Within r2SCAN, orthorhombic Co1 Hf1 Ni1 Si2 (Cccm, orthorhombic) (+2.4% isotropic strain within the (001) plane) is found to have a unit-cell parameter a of 5.334 Å, a unit-cell edge length b of 9.877 Å, a unit cell dimension c of 5.162 Å, a theoretical density of 8.603 g/cm^3, a mean nearest-neighbour distance of 2.372 Å and a shortest Ni nearest-neighbour distance of 2.275 Å.
Within r2SCAN, cubic Al2 Ir1 (Fm3̄m, cubic) (uniaxially strained by +2% along [111]) is found to have a unit-cell parameter a of 5.863 Å, a theoretical density of 8.117 g/cm^3, a mean nearest-neighbour distance of 2.532 Å, a shortest Al nearest-neighbour distance of 2.532 Å, a distance from aluminum to the furthest atom in its first coordination sphere of 2.559 Å and a mean transverse normal strain of -0.692 %.
hexagonal Co1 Hf3 S1 Se1 Ti3 (P6̄, hexagonal) (+0.8% isotropic strain within the (0001) plane) was studied in r2SCAN, where its unit-cell parameter a equals 7.089 Å, its unit cell dimension c equals 3.407 Å, its theoretical density equals 9.510 g/cm^3, its mean nearest-neighbour distance equals 2.574 Å, its shortest Se nearest-neighbour distance equals 2.754 Å and its distance from selenium to the furthest atom in its first coordination sphere equals 2.790 Å.
Within r2SCAN, hexagonal Mn₃Ge (P6₃/mmc, hexagonal) is found to have a unit-cell parameter a of 5.461 Å, a unit cell dimension c of 4.382 Å, a theoretical density of 6.967 g/cm^3, a mean nearest-neighbour distance of 2.688 Å, a shortest Mn nearest-neighbour distance of 2.688 Å and a distance from manganese to the furthest atom in its first coordination sphere of 2.763 Å. Experiment gives it a = 5.347 Å (D0_19, composition Mn3.4Ge).